When SiH3Br_ads on molybdenum (110) is calculated with detailed balance with unit sticking on optB88-vdW//rev-vdW-DF2 (remark: the same calculation in rev-vdW-DF2 missed its lab check on binding energies; some starts fell apart, so it may be short-lived), the log10 k_des (s⁻¹) at 200 °C is -8.8, the log10 k_des (s⁻¹) at 300 °C is -4.4 and the log10 k_des (s⁻¹) at 400 °C is -1.4.